compound; system; method; remark; Rice-Wang strengthening energy per solute atom (positive = strengthening, negative = embrittling), solute in its most stable site on either fracture surface [eV]
Te segregated at the Σ3 (111)[11̄0] symmetric tilt grain boundary in fcc Cu; solute concentration at the boundary of 1 atom/0.66 nm²; DFT-PBEsol; only its sign in r2SCAN was checked against measurements; -2.40